formula	symmetry	case	method	remark	result
NH2-, OH- and NH-terminated amorphous Si2N2O (1.7, 3.4 and 3.4 per nm², respectively)	-	C atom (bonded to 3 H and Al; one of 2 alike) of intact adsorbed AlMe2Cl, coverage 0.85 per nm²	HSE06 ΔSCF on r2SCAN+rVV10 geometries	its lab check passed, but had no case like this; one small patch, and a learned potential made the glass; the surface is metastable, as it has a lower form	EB(C 1s) (adsorbate-free surface E_vac = 0, calibrated to one experimental line) 287.98 eV
amorphous Ta3N5	-	reaction Ta-N + CH3OH → Ta-OCH3 + H-N of one molecule with one Ta-N bond, at one 2.2 Å bond picked as typical, with the attacked Ta bonded to 6 N, and the leaving N to 4 Ta at angles of 97°, 112° and 122° to the bond	rev-vdW-DF2 on r2SCAN+rVV10 geometries	the same calculation in r2SCAN+rVV10 missed its lab check on reaction energies; a learned potential made the glass; other bonds change too; the search is unsure in glasses with a metal; the molecule splits at another bond first	ΔEr with respect to the isolated gas molecule and the empty glass host (exothermic if < 0) 3.84 eV
alpha-aluminum(III) oxide	-	Si-for-Al substitution adjacent to the H interstitial, net spin 1 μB at charge +1 and 0 μB at charge 0, in a metastable form at charge 0	HSE06 + one-dimensional multiphonon theory	one charge is never the lowest (negative U); other routes probably dominate; such values missed their lab check badly, and real capture can be far faster	direct multiphonon electron capture cross-section at room temperature, charge state +1 9.8e-15 cm²; direct multiphonon electron capture cross-section at 150 K, charge state +1 1.1e-14 cm²; direct multiphonon electron capture cross-section at 450 K, charge state +1 1.3e-14 cm²; direct multiphonon electron capture coefficient at room temperature for the defect in charge state +1 1.8e-07 cm³/s; thermal activation energy of σn near 300 K, electron capture at q = +1 0.01 eV; direct nonradiative multiphonon hole capture cross section at room temperature, initial charge state 0 8e-23 cm²
elemental silicon	Fd-3m, no. 227	Si-site Hf impurity at the 90-degree Shockley partial dislocation, Burgers vector 1/6⟨112⟩, line along ⟨110⟩, glide plane (111), core structure: glide set, with the double-period reconstruction, one defect per 15.4 Å of line	r2SCAN	this method missed its lab check	segregation energy to the dislocation for charge state 0, sign chosen so that positive means attraction 1.18 eV
Ti–O bond cleavage in Ti(OH)2F-OTi(OH)3 (a cluster model of TiO2) by H3PO4 in aqueous solution	-	3 further explicit waters, etchant at 1 mol/L, a path on which the metal first binds the new group	ωB97M-V/SMD//B3LYP-D4	this method missed its lab check; the vibrations don't confirm a saddle; includes the metal's uptake of water; the metal may hold too few waters; forms with a further bridge, which can be much lower, were left out	Gibbs energy ΔG of the Ti–O bond-breaking transition state TS3 at 25 °C referenced to infinitely separated reactants -7.3 kJ/mol
gas-phase ion-pair formation e⁻ + ZrCl3(dmae) → ZrCl3⁻ + dmae⁺ (rearranged) + e⁻	-	dmae: 2-dimethylaminoethoxo	PBE0-D3(BJ)//ωB97X-D3(BJ)	not checked against measurements; a ground state's spin is unsure	Eth (thermochemical, 0 K) 8.94 eV
amorphous In-Zn oxide (In:Zn = 2:1)	-	In atom (bonded to 5 O; to 6 O without the defect; 2.61 Å from the defect) at an O vacancy (charge +2; the missing O was bonded to 3 In and 1 Zn; nearest metals In at 2.3 Å, In at 2.5 Å, In at 2.6 Å, In at 2.8 Å and Zn at 2.9 Å)	LAK on r2SCAN geometries	such values missed their lab check, which had only other elements; a learned potential made the glass; includes a lasting rearrangement of the glass	¹¹⁵In quadrupolar coupling constant C_Q 192 MHz
anatase titanium(IV) oxide	I4_1/amd, no. 141	Mg-for-Ti substitution, net spin 1 μB at charge +1 and 0 μB at charge 0	HISS + one-dimensional multiphonon theory with HSE06 coupling	the same atoms are lower as another defect; other routes probably dominate; such values missed their lab check badly, and real capture can be far faster	direct multiphonon electron capture cross-section at room temperature, charge state +1 6.5e-22 cm²